Within DFT-r2SCAN, ZrAg3F8 [No. 221] is found to have a μ0M of 0.072 T and a spin polarisation P(EF) of -100 %.

TaZr2Ca3N6 [No. 12] was studied in DFT-r2SCAN, where its elastic constant C44 equals 128 GPa, its elastic constant C55 equals 128 GPa, its elastic constant C66 equals 154 GPa, its elastic constant C15 equals -7.6 GPa, its elastic constant C25 equals 8.1 GPa and its elastic constant C35 equals 0.1 GPa.